Computed values

Mg25SnSe27 (Imm2) was studied in r²SCAN+rVV10, where its volume equals 20.8 Å³ per atom.